DFT results

compound, system, functional, remark, core-level Hf 4f7/2 binding-energy shift (relative to the substrate's own line) [eV], initial-state part of the Hf 4f7/2 shift (relative to the substrate's own line) [eV], final-state (screening) part of the Hf 4f7/2 shift (relative to the substrate's own line) [eV]
bare non-crystalline HfO₂, "surface Hf atom (bonded to 5 O, and to Cl of the adsorbate; 1.9 Å below the adsorbate-free surface's top heavy atom) beside reacted HfCl4 (split into Cl3Hf (on Hf and O) and Cl (on Hf)), coverage 0.84 per nm²", r²SCAN ΔSCF on r²SCAN+rVV10 geometries, "its lab check passed, but had no case like this; one small patch, and a learned potential made the glass; other products may be lower; less sure for a transition metal in a compound", -0.15, -0.15, 0.00